| compound | symmetry | system | theory | remark | expansion normal to the fault plane [Å] |
|---|---|---|---|---|---|
| Pb | No. 225 | embedded four-layer slab with hexagonal stacking on (111), for the two interfaces together | DFT (r2SCAN) | rough | 0.06 |